reaction Ru(acac)2(CO)2(g) + chd(g) → Ru(s) + cyclo[CH2CH2CH2CH2CHCH](g) + 3 C2H4(g) + 6 CO(g), acac: acetylacetonate, chd: 1,3-cyclohexadiene | optB88-vdW//rev-vdW-DF2 (remark: this method missed its lab check, putting depositions too far uphill) | ΔE_elec of reaction: 7.66 eV | reaction free energy at 200 °C with each gas at 1 bar: 1.08 eV | reaction free energy at 300 °C with each gas at 1 bar: -0.15 eV | reaction free energy at 400 °C with each gas at 1 bar: -1.37 eV
reaction 2 RuH2(PF3)4(g) + Si3H8(g) → Ru2Si3(s) + 8 PF3(g) + 6 H2(g) | rev-vdW-DF2 (remark: this method missed its lab check, putting depositions too far uphill) | ΔE_elec of reaction: 0.49 eV | reaction free energy at 200 °C with each gas at 1 bar: -7.27 eV | reaction free energy at 300 °C with each gas at 1 bar: -8.73 eV | reaction free energy at 400 °C with each gas at 1 bar: -10.17 eV
reaction WBr5(g) + 9/2 SiH4(g) → WSi2(s) + 5/2 SiBr2(g) + 9 H2(g) | RPBE//rev-vdW-DF2 (remark: this method missed its lab check, putting depositions too far uphill) | ΔE_elec of reaction: -0.50 eV | reaction free energy at 200 °C with each gas at 1 bar: -4.23 eV | reaction free energy at 300 °C with each gas at 1 bar: -4.93 eV | reaction free energy at 400 °C with each gas at 1 bar: -5.64 eV
net reaction Ni(PF₃)₄ → Ni + 4 PF₃ (solid Ni, gas-phase Ni(PF₃)₄ and PF₃) | optB88-vdW//rev-vdW-DF2 (remark: this method missed its lab check, putting depositions too far uphill) | ΔE_elec of reaction: 1.89 eV | reaction free energy at 200 °C with each gas at 1 bar: -0.61 eV | reaction free energy at 300 °C with each gas at 1 bar: -1.08 eV | reaction free energy at 400 °C with each gas at 1 bar: -1.54 eV